First-principles data

According to r²SCAN on HSE06 geometries, the point defect N_O in anatase TiO2 (space group I41/amd) (charge +2, spin 1/2, about Cs symmetry, nucleus: N with 1 O at 1.37 Å and 3 Ti at 1.97 to 2.69 Å, part of the defect and with the most spin) (remark: this charge is never the stable one) has a spin-up minus spin-down electron count in the atom's Voronoi cell of 0.707 electrons.
According to r²SCAN+rVV10, Lu-doped polar orthorhombic Hf0.5Zr0.5O2 (Pca2₁) with Lu on 6.25% of cation sites and charge-compensating vacancies on 1.56% of O sites (fully relaxed Hf15Zr15Lu2O63 supercell, one special quasi-random structure) has an average dynamical charge of Lu, Born (transverse) of 3.86 e, an average dynamical charge of Hf, Born (transverse) of 5.21 e, an average dynamical charge of Zr, Born (transverse) of 5.30 e and an average dynamical charge of O, Born (transverse) of -2.63 e.
At the rev-vdW-DF2//r²SCAN+rVV10 level, the reaction In(OCH3)3* + 3 H* (on O) → In vacancy holding 3 H + In(OCH3)3(g) at a top In atom (originally bonded to 5 O) on bare bixbyite In2O3(111) (1.78 nm² cell) (remark: not checked against measurements; a state may be metastable) shows an E_des of the etch product of 4.19 eV.
According to PBE0-D3(BJ)//ωB97X-D3(BJ), the gas-phase dissociative ionization e⁻ + RuMe(CO)2 → Ru(CO)2 + CH3⁺ + 2 e⁻ (remark: not checked against measurements) has a thermochemical threshold Eth(0 K) of 12.23 eV.
At the ωB97X-D3(BJ) level, gaseous As(OEt)3 (name: triethoxyarsine) shows a Hirshfeld charge of the arsenic atom of 0.43 e, a least positive Hirshfeld charge on one ethoxo ligand of -0.15 e and a most positive Hirshfeld charge on one ethoxo ligand of -0.13 e.
According to DFT (LDA), wurtzite Al0.75Sc0.25N alloyed with Y at 2.08% of the cation sites (no applied stress, one SQS realization with cell contents Al35Sc12YN48, uniformly poled (one domain)) (remark: the same calculation in r2SCAN+rVV10 missed its lab check) has a d33 of 19.6 pm/V, a d31 of -7.3 pm/V, a d15 of -3.2 pm/V and a d33,f with in-plane substrate clamping, along c of 10.87 pm/V.
According to scalar-relativistic CCSD(T), an isolated pair of neutral Rb and I atoms (lowest electronic state found, relative to the separate atoms) (remark: not checked against measurements) has an interatomic potential energy U(r) at r = 0.9 Å of 386.4 eV, an interatomic potential energy U(r) at r = 1 Å of 257.3 eV, an interatomic potential energy U(r) at r = 1.1 Å of 177.3 eV, an interatomic potential energy U(r) at r = 1.2 Å of 124.5 eV, an interatomic potential energy U(r) at r = 1.3 Å of 87.94 eV and an interatomic potential energy U(r) at r = 1.4 Å of 62.04 eV.
At the B2GP-PLYP-D3(BJ)//ωB97X-D3(BJ) level, the gas-phase bond fission of SnCl2(NH3) yielding SnCl(NH3) + Cl (remark: not checked against measurements) shows a D_0 of 4.14 eV.
According to optB88-vdW//rev-vdW-DF2, ZrBr (space group R-3m) (remark: not checked against measurements) has an enthalpy of formation (from solid Zr and Br₂ gas) of -1.2 eV atom⁻¹.
According to HSE06 on r²SCAN geometries, a Zn atom (bonded to 4 O; 3.64 Å from the defect) at an O vacancy holding one H (charge -1; as H on metal; the missing O was bonded to 1 Ga and 2 Zn; nearest metals Ga at 1.9 Å, Zn at 2.0 Å, Zn at 2.5 Å, Zn at 3.5 Å and Zn at 3.6 Å) in amorphous In-Ga-Zn oxide (In:Ga:Zn = 1:1:4) (remark: such values missed their lab check; a learned potential made the glass; metals trap two of the electrons, and in HSE06 such forms are almost never as stable as charge +1; includes a lasting rearrangement of the glass) has a zinc-67 quadrupolar coupling C_Q of -10.2 MHz.
According to DFT (r2SCAN), an O vacancy holding one H in amorphous In-Ga-Zn oxide (In:Ga:Zn = 5:1:6) (charge -1, with H bonded to Ga at 1.59 Å, In at 2.19 Å, and 2.68 Å from the nearest O) (remark: a learned potential made the glass; this method's wavenumbers just missed their lab check) has a highest harmonic vibrational frequency of H of 1724 cm^-1 and a Bader charge on H of -0.43 e.
According to PW6B95-D3(BJ)//ωB97X-D3(BJ), the Al(CH3)3···Cl pre-reaction complex for gas-phase abstraction leading to Al(CH2)(CH3)2 + HCl (2S+1 = 2) (remark: not checked against measurements) has a H_rel (298 K, separated reactants as zero) of -200.5 kJ/mol.
At the r²SCAN+rVV10 level, the reaction [C7H17NO2Si]H* + MoCl5 → [C7H17NO2Si]MoCl4* + HCl at a full inhibitor layer of (3-aminopropyl)triethoxysilane (bound by APTES + H* → SiC7H18NO2* + C2H6O; 1.4 per nm²) on amorphous SiO2 with 4.1 OH per nm² (1.45 nm² cell) (remark: not checked against measurements; an unconfirmed saddle; one patch of a glass that a learned potential made; the slab has a lower form) shows an ETS relative to the separated reactants of -0.18 eV and an energy barrier with respect to the adsorbed state of 0.48 eV.
At the RPBE//rev-vdW-DF2 level, MoO(HCl)(NH2)Cl* on the Mo/N-terminated β-Mo2N(001) surface (remark: the same calculation in rev-vdW-DF2 missed its lab check; some starts fell apart, so it may be short-lived) shows a formation energy with Mo(s), HCl(g), NH3(g), H2O(g) and H2(g) as reference species of -2.10 eV.
According to DFT (r2SCAN), Cu substituting for Al at the (211) twin boundary in θ-CuAl2 (one antisite atom per 0.74 nm²) (remark: not checked against measurements) has an E_seg,min (from a substitutional site in bulk CuAl2, negative if bound) of -0.49 eV.
According to scalar-relativistic MP2, an isolated neutral Li–Os atom pair (b = 0 trajectory on the lowest electronic state found, as a function of relative translational energy) (remark: not checked against measurements; lacks spin-orbit coupling, which matters here) has a classical turning point at 1 eV of 1.630 Å, a classical turning point at 3 eV of 1.473 Å, a classical turning point at 10 eV of 1.212 Å, a classical turning point at 30 eV of 0.976 Å and a classical turning point at 100 eV of 0.736 Å.
At the r²SCAN+rVV10 level, an N atom (bonded to 2 C) of intact adsorbed 1,2,4-triazole on 0.25 ML O(hcp)/Ru(0001)-(2×2) (adsorbate coverage of 0.99 per nm²) shows a min. N-C bond distance of 1.32 Å, a longest N-C bond distance of 1.34 Å and a z coordinate relative to the highest non-hydrogen atom of the slab without adsorbate of 3.1 Å.
According to HSE06-D3(BJ)//r²SCAN+rVV10, the reaction Al(CH3)2* → AlCH3* + CH3(g) (desorption of a radical) at a surface As atom at the trench's edge on otherwise adsorbate-free β2(2×4) GaAs(001) (2.55 nm² surface cell) (remark: not checked against measurements; includes a rearrangement of the surface; the surface rearranged as it relaxed) has a calculated desorption energy of 3.41 eV.
At the hybrid DFT (HSE06) level, a Si dangling bond (backed by three C) with added SH near the interface of SiO2 on the polar faces of 4H-SiC (distance from interface 1 0.8 Å, within 4H-SiC, (0001) Si-face in contact with SiO2) (remark: one site in one model) shows a total spin moment in charge state +1 of 1 μ_B and a largest atomic Hirshfeld spin population, on S, charge state +1 of 0.62 μ_B.
At the r²SCAN+rVV10 level, MoCl5 adsorbed on a full inhibitor layer of acetylacetone (enol) (bound by Hacac + OH* → C5H7O2* + H2O; 2.8 per nm²), less one molecule per cell, on Cu native-oxide surrogate, Cu2O(100) with 5.6 bridging OH per square nanometer (1.43 nm² supercell) (remark: not checked against measurements) shows an energy of molecular adsorption, with negative values meaning bound of -2.72 eV.
According to DFT (r2SCAN), an O atom (bonded to 4 In; 2.54 Å from the defect) at interstitial H (charge -1; as H on metal; nearest metals In at 2.0 Å, In at 2.0 Å, In at 2.7 Å, In at 3.1 Å and In at 3.2 Å) in amorphous indium-zinc oxide (5:1 In:Zn) (remark: not checked against measurements; a learned potential made the glass; usually not the lowest form at this charge; includes a lasting rearrangement of the glass; without the cell's charged background, about 0.2 eV higher per unit of positive charge; with the core hole its sign may differ) has an initial-state O 1s binding energy relative to the average for oxygen in the defect-free film of 0.31 eV and an O 1s binding energy shift without final-state effects, relative to the same atom in the absence of the defect of -0.19 eV.
According to r²SCAN+rVV10, one Zn atom on free-standing monolayer h-BN with a 21.8° tilt boundary of pentagons and heptagons, with B-B bonds (at the transition state for passing through) has a Δz from the sheet mid-plane (positive upward) of 0.39 Å, a Bader charge on the Zn atom of 0.66 e, a Hirshfeld magnetic moment of Zn of 0.00 μ_B, a N↑ − N↓ of 0 μ_B, a closest Zn–N distance of 1.80 Å and a closest Zn–B distance of 1.86 Å.
According to HISS, a-InGaZnO (In:Ga:Zn = 2:1:3) with one O atom replaced by N (on a host O site, original nearest neighbours Zn (1.88 Å), Zn (1.92 Å) and In (2.04 Å)) (remark: a learned potential made the glass; not checked against measurements, and a related check on crystals missed; one site in one model; includes a lasting rearrangement of the glass) has a (−1/+1) charge transition level below the CBM of 0.37 eV and a (−1/+1) charge transition level above the VBM of 2.83 eV.
At the hybrid DFT (HSE06) level, the point defect V_Zr in monoclinic ZrO2 (space group P21/c) (charge -3, spin 1/2, about C1 symmetry, nucleus: Zr with 7 O at 2.04 to 2.29 Å, 2.06 Å from the atom with the most spin) (remark: this charge is never the stable one; the isotropic part is numerically unsure by about 3 MHz; the isotropic part lacks core polarization) shows a ⁹¹Zr principal hyperfine coupling constant of smallest magnitude of 8.13 MHz, a zirconium-91 principal hyperfine coupling (intermediate in magnitude) of 12.7 MHz and a ⁹¹Zr principal hyperfine coupling constant of largest magnitude of 13.2 MHz.
According to harmonic transition-state theory on RPBE//rev-vdW-DF2, *BH3 → *BH2 + *H on Rh(111) predosed with chlorine to 7.0 atoms nm⁻² (surface cell area 1.01 nm²) has a base-10 logarithm of the per-site reverse rate constant in s⁻¹ at 300 °C and unit coverages of 10.4.
At the HSE06 on r²SCAN geometries level, an In atom (bonded to 6 O at 2.10 to 2.35 Å) in amorphous phase of In-Ga-Zn-O with 2:2:1 cation stoichiometry (quenched structure 1, no defects) (remark: such values missed their lab check, which had only other elements; a learned potential made the glass; the sign means little, as η is near 1) shows a ¹¹⁵In nuclear quadrupole coupling constant (C_Q) of -139 MHz.
At the RPBE//rev-vdW-DF2 level, Ni(CO)2 adsorbed on the (010) surface of NiSi with mixed Ni/Si termination (lattice parameters b < a < c) (remark: the same calculation in rev-vdW-DF2 missed its lab check) shows a ΔE_form (ref. Ni(s), CH4(g), H2O(g), H2(g)) of 3.05 eV.
At the r²SCAN+rVV10 level, the reaction HfCp(NMe2)3 → Hf(C5H5)(NMe2)2* + NMe2* (HfCp(NMe2)3 = (cyclopentadienyl)tris(dimethylamido)hafnium) at a full inhibitor layer of butylamine (bound by BuNH2 → C4H10N* + ½ H2; 6.1 per nm²) on bare Cu(111) surface (1.48 nm² supercell) (remark: not checked against measurements; a surface atom is drawn up, over an unknown barrier; an inhibitor lifts off the surface, over an unknown barrier; from a constrained structure, not a true saddle; includes a rearrangement of the surface) shows an ETS relative to the separated reactants of 2.60 eV, an energy barrier with respect to the adsorbed state of 3.08 eV and an inhibitor-induced shift in transition-state energy (inhibited minus uninhibited surface, each at its best site) of 3.37 eV.
According to DD-r²SCAN, the point defect V_B in cubic BAs (M_tot = 2 μ_B at q = -1, M_tot = 1 μ_B at q = -2) (remark: the spin is unsure; such values missed their lab check) has an emission linewidth at 0 K for electron capture by the -1 charge state of 0.09 eV and an emission FWHM at 0 K for hole capture in charge state -2 of 0.11 eV.
At the rev-vdW-DF2 level, CH3 ligand loss (Al(Me-amd)(CH3)* → Al(Me-amd)* + CH3*) on IrAl(110) with mixed Al/Ir termination (Me-amd: N,N'-dimethylacetamidinate) shows an Al–C distance in the transition state, breaking bond of 3.11 Å, a magnitude of the TS imaginary frequency with the slab atoms held fixed of 33 cm^-1, a total net Bader charge of the adsorbed species in the TS geometry of 1.00 e and a zero-point energy correction to the forward activation energy of 0.00 eV.
According to r²SCAN + Kubo-Greenwood on PBEsol geometries, randomly placed interstitial B atoms in Mo (space group Im-3m) (12.0 per 100 lattice sites, atoms at rest, averaged over directions) (remark: not checked against measurements) has a residual (zero-temperature) resistivity of 59.6 μΩ·cm and a concentration-normalised residual resistivity of the defects of 5.0 μΩ cm per % of sites.
At the r²SCAN+rVV10 level, a slab model of the tetragonal Hf0.5Zr0.5O2 (101) surface (P42/nmc, free-standing, 5 cation layers) (3.6 × 3.6 × 5.2 Å cell setting, Hf/Zr ordered in alternate layers, 1 O removed per 45 Å² of each surface and 2 Cl added per atom removed) (remark: not checked against measurements) shows an average cation–Cl bond length for surface Cl coordinated to 1 cation of 2.40 Å, an average Bader charge of surface Cl bonded to 1 cation of -0.64 e, an average bond length of 3-fold coordinated surface Cl of 2.78 Å, an average q_Bader of surface Cl bound to 3 cations of -0.70 e, an average bond length of 3-fold coordinated surface O of 2.15 Å and an average q_Bader of surface O bound to 3 cations of -1.33 e.